DFT results

PdTbGe2 (Immm, No. 71) was studied in DFT-r2SCAN, where its volume-normalised absorption cross-section of a small spherical particle in water over 400–700 nm equals 15 μm²/μm³ and its volume-normalised absorption cross-section of a small spherical particle in water over 700–1350 nm equals 5.7 μm²/μm³. Zn3AgSr (Cmcm, No. 63) was studied in DFT-r2SCAN, where its strontium electric field gradient (Vzz) equals -1.46 ×10²¹ V/m², its electric field gradient asymmetry η at the strontium nucleus equals 0.04, its abs(CQ) for Sr equals 10.7 MHz, its max. NQR freq. (Sr) equals 1.79 MHz, its silver electric field gradient (Vzz) equals 2.71 ×10²¹ V/m² and its electric field gradient asymmetry η at the silver nucleus equals 0.12. NpTl3Br7 (Cm, No. 8) was studied in r²SCAN+rVV10, where its E_above_hull equals 58 meV atom⁻¹, its cohesive energy equals 3.28 eV atom⁻¹, its density equals 6.32 g/cc and its formation enthalpy with spin-orbit coupling equals -1.196 eV atom⁻¹. Within DFT-r2SCAN, GaLaSr (Pnma, No. 62) is found to have a plasma energy ħω_p of 0.48 eV, a vF,rms of 2.20 ×10⁵ m/s, a ρλ of 533 ×10⁻¹⁶ Ω m², an ωp,min of 0.35 eV, a maximum plasma energy ħω_p of 0.63 eV and a figure of merit ρλ along the optimal transport axis of 359 ×10⁻¹⁶ Ω m².